First-principles data

NTa (space group P6̄2m, hexagonal), Na in an interstitial position (Naᵢ) by PBEsol on r2SCAN geometries (remark: not checked against measurements; may not be converged with the cell's size) → solution energy (against bulk Na) 9.67 eV
gaseous Nb(tBu)Cl4, name: (tert-butyl)tetrachloroniobium by G0W0@ωB97X-D3(BJ)//ωB97X-D3(BJ) (remark: not checked against measurements) → binding energy of occupied level 1 (counted from the highest, with levels of like energy grouped) 10.0 eV, binding energy of occupied level 2 (counted from the highest, with levels of like energy grouped) 10.7 eV, binding energy of occupied level 3 (counted from the highest, with levels of like energy grouped) 11.3 eV, binding energy of occupied level 4 (counted from the highest, with levels of like energy grouped) 12.0 eV, binding energy of occupied level 5 (counted from the highest, with levels of like energy grouped) 12.5 eV, binding energy of occupied level 6 (counted from the highest, with levels of like energy grouped) 12.8 eV